r2SCAN+rVV10 with HSE06 band edges predicts that a Gd2O3(110)/NaCl(110) junction (remark: 4f levels left out) has a valence offset (film less substrate) of 0.299 eV and a conduction offset (film less substrate) of -0.995 eV.
r2SCAN+rVV10 gives t-ZrO2(101) with a Cu2ZnSiS4(010) overlayer, fit 2 a work of separation of 0.772 J/m², a shortest distance across of 2.00 Å and an interface dipole of 0.273 eV.